Task: estimate the PBEsol result for Pb5SSe3Te (R3m).
Answer: volume 28.8 Å³/atom